First-principles data

crystal  system  theory  remark  result
α-SiO$_{2}$ (cristobalite) (101) functionalized with 4.9 OCH$_{3}$ groups per nm²  etch step (*O)3Si(OCH3) + H2O(g) → (*O)2Si(OCH3)(OH) + *OH (H2O breaking the Si-O back bond), 1.63 nm² supercell  transition-state theory on HSE06-D3(BJ)//r2SCAN+rVV10 with a CCSD(T) cluster correction  r2SCAN+rVV10 missed its lab check on barriers  log10 of the forward rate per vacant site (s⁻¹) from the gas at a reactant partial pressure of 1 Torr and 25 °C -24.5; log10 of the forward rate per vacant site (s⁻¹) from the gas at a reactant partial pressure of 1 Torr and 250 °C -13.3; log10 of the forward rate per vacant site (s⁻¹) from the gas at a reactant partial pressure of 1 Torr and 600 °C -7.1; log10 of the rate constant in s⁻¹ for reaction from the adsorbed state at 25 °C -19.6; log10 of the rate constant in s⁻¹ for reaction from the adsorbed state at 250 °C -6.2; log10 of the rate constant in s⁻¹ for reaction from the adsorbed state at 600 °C 0.9
H-covered Ge(001)-2×1  reaction CH3(g) + H* → CH4(g) (abstraction by a radical) at a surface Ge atom, 2.56 nm² cell  transition-state theory on HSE06-D3(BJ)//r2SCAN+rVV10  r2SCAN+rVV10 missed its lab check on barriers  log10 of the rate in s⁻¹ per unoccupied site for gas-phase reactant at 1 Torr crossing the barrier at 300 °C 4.6; log10 of the rate in s⁻¹ per unoccupied site for gas-phase reactant at 1 Torr crossing the barrier at 400 °C 4.6; log10 of the rate in s⁻¹ per unoccupied site for gas-phase reactant at 1 Torr crossing the barrier at 500 °C 4.5